BaS4Y2 (Cmcm) by r²SCAN -> density 4.05 g/cc, cohesive energy 5.62 eV/atom; vs experimental value: BaS4Y2 (CaFe2O4 type, Pnma): density = 4.03 g/cm³ (X-ray density)
Ca2Y2O5 (C2/m) by r²SCAN -> density 4.33 g/cc, decomposition energy (negative if stable) 94 meV per atom, cohesive energy 6.44 eV/atom
Be4LiN3 (P3m1) by r²SCAN -> density 2.43 g/cc, decomposition energy (negative if stable) 38 meV per atom, cohesive energy 4.99 eV/atom
CoGaNbO6 (P2_1/c) by r2SCAN+U -> density 5.79 g/cc, decomposition energy (negative if stable) 68 meV per atom
Ge2N (Pm) by r²SCAN -> density 5.31 g/cc, decomposition energy (negative if stable) 92 meV per atom, cohesive energy 4.19 eV/atom
AlSe6Zr2 (P3m1) by r2SCAN+rVV10 -> density 5.08 g/cc, decomposition energy (negative if stable) 35 meV per atom, cohesive energy 4.85 eV/atom, electronic density of states at the Fermi level N(EF) 0.02 per eV per atom
Bi3SbTe6 (P2_1/m) by r2SCAN+rVV10 -> density 7.07 g/cc, decomposition energy (negative if stable) 43 meV per atom, cohesive energy 2.74 eV/atom
CrNbO6Y (Pmn2_1) by r2SCAN+U -> density 5.32 g/cc, decomposition energy (negative if stable) 72 meV per atom
In5Si2 (P-3m1) by r²SCAN -> density 5.90 g/cc, cohesive energy 3.04 eV/atom, electronic density of states at the Fermi level N(EF) 0.28 per eV per atom
Cu3O4Ru (P2/m) by r²SCAN -> density 6.43 g/cc, decomposition energy (negative if stable) 66 meV per atom, cohesive energy 4.43 eV/atom, electronic density of states at the Fermi level N(EF) 0.13 per eV per atom
BaMn3S4 (Pa-3) by r²SCAN -> density 3.61 g/cc, decomposition energy (negative if stable) 88 meV per atom, cohesive energy 4.32 eV/atom
Sc2MnNi2Ga (P-3m1) by r²SCAN -> density 6.11 g/cc, decomposition energy (negative if stable) 43 meV per atom, cohesive energy 4.38 eV/atom, electronic density of states at the Fermi level N(EF) 0.68 per eV per atom
LaMnGa (P4/nmm) by r²SCAN -> density 6.18 g/cc, decomposition energy (negative if stable) -5 meV per atom, cohesive energy 3.80 eV/atom, electronic density of states at the Fermi level N(EF) 0.45 per eV per atom
Au7Sn2 (C2/c), non-spin-polarized by r²SCAN -> density 15.64 g/cc, cohesive energy 3.39 eV/atom, electronic density of states at the Fermi level N(EF) 0.267 per eV per atom
CoPd2Rh (P-6m2) by r²SCAN -> density 11.23 g/cc, decomposition energy (negative if stable) 109 meV per atom, cohesive energy 4.50 eV/atom, electronic density of states at the Fermi level N(EF) 0.93 per eV per atom
Ge3InN5 (P2_12_12_1) by r²SCAN -> density 5.55 g/cc, decomposition energy (negative if stable) 63 meV per atom, cohesive energy 4.31 eV/atom
VCuSi2 (I4/mmm) by r²SCAN -> density 5.52 g/cc, decomposition energy (negative if stable) 213 meV per atom, cohesive energy 4.62 eV/atom, electronic density of states at the Fermi level N(EF) 0.40 per eV per atom
HfNSc2 (C2/m) by r²SCAN -> density 6.75 g/cc, decomposition energy (negative if stable) 16 meV per atom, electronic density of states at the Fermi level N(EF) 0.47 per eV per atom
CTa7 (C2/m) by r²SCAN -> density 15.90 g/cc, decomposition energy (negative if stable) 91 meV per atom, cohesive energy 8.09 eV/atom, electronic density of states at the Fermi level N(EF) 0.73 per eV per atom
O5RuSr3 (C2/c) by r²SCAN -> density 5.57 g/cc, decomposition energy (negative if stable) 41 meV per atom, cohesive energy 5.33 eV/atom
Ge2In (P-3m1) by r²SCAN -> density 5.84 g/cc, cohesive energy 3.34 eV/atom, electronic density of states at the Fermi level N(EF) 0.21 per eV per atom
CrO6Pt2Ti (P31m) by r2SCAN+U -> density 8.90 g/cc, decomposition energy (negative if stable) 80 meV per atom, electronic density of states at the Fermi level N(EF) 0.12 per eV per atom
CaTaWC (Cmcm) by r²SCAN -> density 8.67 g/cc, decomposition energy (negative if stable) 34 meV per atom, cohesive energy 6.72 eV/atom, electronic density of states at the Fermi level N(EF) 0.54 per eV per atom
Ga3N2 (Pm) by r²SCAN -> density 6.09 g/cc, decomposition energy (negative if stable) 34 meV per atom, cohesive energy 4.11 eV/atom, electronic density of states at the Fermi level N(EF) 0.07 per eV per atom
CoLaO5Sr2 (P2_1/m) by r2SCAN+U -> density 5.62 g/cc, decomposition energy (negative if stable) 127 meV per atom
Al2Mn (C2/c) by r²SCAN -> density 4.25 g/cc, decomposition energy (negative if stable) 41 meV per atom, cohesive energy 3.69 eV/atom, electronic density of states at the Fermi level N(EF) 0.40 per eV per atom
GeS7TaW (P1) by r2SCAN+rVV10 -> density 5.15 g/cc, decomposition energy (negative if stable) 59 meV per atom, cohesive energy 4.95 eV/atom, electronic density of states at the Fermi level N(EF) 0.22 per eV per atom
HfSr2Zn (P4/mmm) by r²SCAN -> density 4.50 g/cc, decomposition energy (negative if stable) 244 meV per atom, cohesive energy 2.74 eV/atom, electronic density of states at the Fermi level N(EF) 0.78 per eV per atom
Ru3Si (Pmma) by r²SCAN -> density 10.61 g/cc, decomposition energy (negative if stable) 36 meV per atom, cohesive energy 6.18 eV/atom, electronic density of states at the Fermi level N(EF) 0.47 per eV per atom
Cu2O6Ru (P321) by r²SCAN -> density 6.11 g/cc, decomposition energy (negative if stable) 110 meV per atom, cohesive energy 4.11 eV/atom, electronic density of states at the Fermi level N(EF) 0.40 per eV per atom
CoPd5Si3 (Amm2) by r²SCAN -> density 9.11 g/cc, decomposition energy (negative if stable) 38 meV per atom, cohesive energy 4.94 eV/atom, electronic density of states at the Fermi level N(EF) 0.30 per eV per atom
SrPrInSnO6 (Pc) by r²SCAN -> density 6.81 g/cc, decomposition energy (negative if stable) -3 meV per atom